First-principles data

[r²SCAN] KSiH3 (P21/m): B_0 = 13 GPa
[GGA-PBEsol] orthorhombic Cd2TiSe2S2 (Fmm2, #42): B_0 = 26 GPa
[optPBE-vdW] tetragonal MgScNi (I4mm, #107): B_0 = 63 GPa
[PET-OMat-S (machine-learned potential)] Ba4Ca3ScSb4 (I-42m): B_0 = 28 GPa
[MACE-MPA-0+D3(BJ) (machine-learned potential)] Sc2SiGeS6 (R3): B_0 = 39 GPa
[GGA-PBEsol] trigonal Mg2BeZn3Te6 (P3m1, #156): B_0 = 46 GPa
[vdW-DF2] Cs2KRhH6 (Fm-3m): B_0 = 26 GPa
[MACE-MPA-0 (machine-learned potential)] ScZrBi (P4/nmm): B_0 = 71 GPa
[SevenNet-0 (machine-learned potential)] orthorhombic Fe2CoSn3 (Cmmm, #65): B_0 = 104 GPa
[PET-MAD-S 1.6 (machine-learned potential)] monoclinic Be2SnGeP2As2 (C2, #5): B_0 = 72 GPa
[GGA-PBEsol] orthorhombic TaNbP2O10 (Amm2, #38): B_0 = 125 GPa
[HSEsol] Ca3PN3 (P4/mmm): B_0 = 82 GPa
[HSE] CoAg2Cu (P4/mmm): B_0 = 102 GPa
[PET-OMat-S (machine-learned potential)] orthorhombic Ta6Ag3Au (Amm2, #38): B_0 = 162 GPa
[GGA-PBEsol] monoclinic Ca4Sn2SeS7 (Pm, #6): B_0 = 58 GPa
[GGA-PBEsol] CdHg4Te5 (I-4m2): B_0 = 42 GPa
[HSE] tetragonal FeRu3Al4 (P4/mmm, #123): B_0 = 112 GPa
[GGA-PBEsol] CaAuZn2Pb (I4mm): B_0 = 56 GPa
[GGA-PBEsol] tetragonal Au3AgCu2 (P4/mmm, #123): B_0 = 162 GPa
[GGA-PBEsol] Al5P2As2Sb (R3m): B_0 = 72 GPa
[r2SCAN+D3(BJ)] orthorhombic PtF2Br2 (Cmmm, #65): B_0 = 29 GPa
[HSE] cubic OsPdP (F-43m, #216): B_0 = 264 GPa
[PET-OMAD-S (machine-learned potential)] orthorhombic InB4P3As2 (Imm2, #44): B_0 = 124 GPa
[PET-MAD-S 1.6 (machine-learned potential)] tetragonal Ti4CN2 (I-4m2, #119): B_0 = 204 GPa